Computed values

Crystal, Space group, System, Functional, Remark, Result
indium gallium zinc oxide (InGaZnO4), P2/m, "(Zn_Ga + Sn_In) complex, Ga and Zn in ordered rows, defect charge +1, total spin 1/2, In site: mean In–O 2.19 Å (×6), approximate point group Cs", PBEsol on HSE06 geometries, not a gapped ground state in this method, total spin population on the Ga atoms -0.01 electrons; total spin population on the In atoms 0.00 electrons; total spin population on the O atoms 0.90 electrons; total spin population on the Sn atoms 0.00 electrons; total spin population on the Zn atoms 0.11 electrons
gas-phase reaction NH2Br → NHBr + H, -, -, a collision-limit estimate on r2SCAN-D4//PBE0-D3(BJ), not checked against measurements, log10 of an upper bound on the high-pressure rate constant in s⁻¹ at 200 °C -24.0; log10 of an upper bound on the high-pressure rate constant in s⁻¹ at 300 °C -16.8; log10 of an upper bound on the high-pressure rate constant in s⁻¹ at 400 °C -11.8
gas-phase dissociative electron attachment e⁻ + ReO2(NMe2) → ReO2⁻ + NMe2, -, -, r2SCAN-D4//ωB97X-D3(BJ), not checked against measurements, 0 K thermochemical threshold energy 2.06 eV
"bare diamond(100), with symmetric dimers (2×1)", -, -, HSE06//r2SCAN+rVV10, "a thin slab's edges, which may be those of its other face", "absolute VBM position (vacuum level = 0) -6.29 eV; energy of the bottom of the conduction band, with the vacuum level as zero -3.85 eV"
Al, Fm-3m, "Si migration by the vacancy mechanism, path: the lowest for long-range travel, on Al's site, paired with a vacancy of Al", PBEsol, a rival form or path lies close; this method missed its lab check, "migration volume ΔVm = ∂Em/∂P 3.1 Å³; lowest slope of migration energy vs. tensile biaxial strain in the (111) plane among hop orientations -23 meV/%; strain derivative of the migration barrier for biaxial strain in the (111) plane (tensile positive), maximum over orientations -4 meV/%; lower limit over orientations of the slope of hopping barrier versus tensile strain, uniaxial loading along [100] -38 meV/%; maximum strain derivative of the migration barrier over orientations, uniaxial stress along [100] (tensile strain positive) 12 meV/%"
interstitial H in non-crystalline In-Zn oxide of metal ratio In:Zn = 5:1, -, "174-atom model no. 2, EF = E_CBM, chemical potential from ½H2", DD-PBE0, "a learned potential made the glass; the activation energy is too high, to judge by measurements", "combined formation (lowest) and long-range migration energy, E_f + Eb, in the +1 charge state -0.17 eV"
reaction Al(dmap)(CH3)* → Al(dmap)* + CH3* on Al/Ni-terminated NiAl(110), -, dmap: 1-dimethylamino-2-propoxide, harmonic transition-state theory on rev-vdW-DF2, this method missed its lab check on barriers, "decadic logarithm of the forward rate coefficient in s⁻¹ at 200 °C 1.2; decadic logarithm of the forward rate coefficient in s⁻¹ at 300 °C 3.3; decadic logarithm of the forward rate coefficient in s⁻¹ at 400 °C 4.8; log10(k_rev/s⁻¹) at 300 °C, per site at unit coverages 9.7"
"TiSi2(001) (Strukturbericht C54, clean surface)", -, "surface Ti atom (bonded to 7 Si, and to F of the adsorbate; level with the adsorbate-free surface's top heavy atom) beside intact adsorbed SiF4, surface coverage 0.64 nm⁻²", r2SCAN ΔSCF on r2SCAN+rVV10 geometries, "its lab check passed, but had no case like this; the thin slab distorts; the surface is metastable, as it has a lower form; its calibration, in a metal, may not carry over; a bond of the surface opens", titanium 2p3/2 electron binding energy below the Fermi level after calibration against a single experimental peak 454.13 eV